compound, system, functional, result
gas-phase abstraction Ru(EtCp)(dmpd) + H → Ru(cyclo[C(CH2CH2)CHCHCHCH])(dmpd) + H2, "dmpd: 2,4-dimethylpentadienyl", ωB97X-D3(BJ), q_Hirshfeld(Ru) in product 1 0.38 e; internuclear distance R(H–H) of the bond created in the second product 0.76 angstrom; MBO(H–H) for the new bond in product 2 1.00
gas-phase reaction between RuOF4 and SiCl3 yielding RuOF3 and SiCl3F by abstraction, -, ωB97X-D3(BJ), q_Hirshfeld(Ru) in product 1 0.94 e; d(Si–F) of the new bond in the second product 1.58 angstrom; Mayer bond order between the newly bonded Si and F atoms in the second product 1.18; Hirshfeld charge at the Si center of the second product 0.42 e
gas-phase abstraction Ru(CH2CHCHCH2)(PhEt) + OH → Ru(cyclo[C(CH2CH2)CHCHCHCHCH])(CH2CHCHCH2) + H2O, PhEt: ethylbenzene, ωB97X-D3(BJ), q_Hirshfeld(Ru) in product 1 0.32 e; d(O–H) of the new bond in the second product 0.96 angstrom; Mayer bond order between the newly bonded O and H atoms in the second product 1.00; Hirshfeld charge at the O center of the second product -0.33 e
gas-phase abstraction Ru(CH2CHCHCH2)(PhEt) + Cl → Ru(cyclo[C(CHCH3)CHCHCHCHCH])(CH2CHCHCH2) + HCl, PhEt: ethylbenzene, ωB97X-D3(BJ), q_Hirshfeld(Ru) in product 1 0.33 e; d(Cl–H) of the new bond in the second product 1.28 angstrom; Mayer bond order between the newly bonded Cl and H atoms in the second product 0.99; Hirshfeld charge at the Cl center of the second product -0.13 e
O-transfer channel of the gas-phase RuO4 + CO reaction leading to RuO3 + CO2, -, ωB97X-D3(BJ), q_Hirshfeld(Ru) in product 1 0.79 e; d(C–O) of the new bond in the second product 1.16 angstrom; Mayer bond order between the newly bonded C and O atoms in the second product 2.11; Hirshfeld charge at the C center of the second product 0.35 e
gas-phase abstraction Ru(EtCp)2 + CH3 → Ru(cyclo[C(CHCH3)CHCHCHCH])(EtCp) + CH4, -, ωB97X-D3(BJ), q_Hirshfeld(Ru) in product 1 0.30 e; d(C–H) of the new bond in the second product 1.10 angstrom; Mayer bond order between the newly bonded C and H atoms in the second product 1.00; Hirshfeld charge at the C center of the second product -0.17 e
gas-phase abstraction Ru(chd)(CO)3 + NH2 → Ru(cyclo[CH2CHCHCHCHCH])(CO)3 + NH3, "chd: 1,3-cyclohexadiene", ωB97X-D3(BJ), q_Hirshfeld(Ru) in product 1 0.27 e; d(N–H) of the new bond in the second product 1.01 angstrom; Mayer bond order between the newly bonded N and H atoms in the second product 1.00; Hirshfeld charge at the N center of the second product -0.33 e